| formula | symmetry | method | atomic volume [Å³ per atom] |
|---|---|---|---|
| ordered LuMo<sub>0.5</sub>W<sub>0.5</sub>N<sub>3</sub> | R3 | DFT (PBEsol) | 11.9 |
| Ca6SiGeN6 | R3 | DFT (PBEsol) | 15.5 |
| VMn<sub>2</sub>Co | Fm-3m | MACE-MPA-0 (machine-learned potential) | 11.8 |
| ZrCu<sub>2</sub>Si<sub>2</sub> | I4/mmm | r2SCAN meta-GGA | 14.3 |